HSE06@PBE gives the (010) surface of HfZrO4 in P21/m (5.4 Å film) a computed energy gap of 4.73 eV. PBE gives the (11-20) surface of CsAsF6 in R-3 (11.1 Å film) a computed energy gap of 5.69 eV.